MnPt5 (space group No. 12) by HSE06 (remark: not the ground state) → net magnetization 1.04 Bohr magnetons per atom